First-principles data

β-AlGa0.75In0.25O3–β-Al0.25In0.5Ga1.25O3 heterointerface on a (010) β-Al0.5In0.5GaO3 substrate | a dielectric-dependent hybrid with spin–orbit coupling (remark: this method failed a lab check: barrier for holes) | valence band offset of β-AlGa0.75In0.25O3 with respect to β-Al0.25In0.5Ga1.25O3: -0.167 eV
Au (100) deposited on TaRu (101), lattice match 4 | r²SCAN+rVV10 | ideal work of separation: 3.55 J/m^2 | shortest nearest-neighbor distance across the interface: 2.66 Å | work function difference (Au minus TaRu): 0.474 eV
SiC (110) (F-43m) deposited on ZnGa2O4 (110) | r²SCAN+rVV10 | ideal work of separation: 2.28 J/m^2 | shortest nearest-neighbor distance across the interface: 1.68 Å | interfacial dipole: 0.846 eV
TiW gate electrode on ZrO2 | r²SCAN with HSE06 band edges (remark: a learned potential made the glass; doubtful) | p-type barrier height: 4.19 eV
Cd2GeSiAs4 (I-4) | r²SCAN+rVV10 | net magnetic moment μ: 0.00 Bohr magnetons per atom
orthorhombic BaTiO3 (100) grown on LaCuO2 (01-12) | r²SCAN+rVV10 with HSE06 band edges | valence band offset of BaTiO3 with respect to LaCuO2: -1.61 eV | conduction band offset of BaTiO3 with respect to LaCuO2: -1.91 eV
β-Al0.25In0.25Ga1.5O3–β-Ga2O3 heterointerface on a (−201) β-Al0.25Ga1.75O3 substrate | a dielectric-dependent hybrid with spin–orbit coupling | conduction band offset of β-Ga2O3 with respect to β-Al0.25In0.25Ga1.5O3: -0.0863 eV | computed bandgap of β-Al0.25In0.25Ga1.5O3: 5.08 eV | computed bandgap of β-Ga2O3: 5.12 eV
PdCu3 (111) deposited on InTe (111) | r²SCAN+rVV10 | ideal work of separation: 1.84 J/m^2 | shortest nearest-neighbor distance across the interface: 2.64 Å | work function difference (PdCu3 minus InTe): 0.876 eV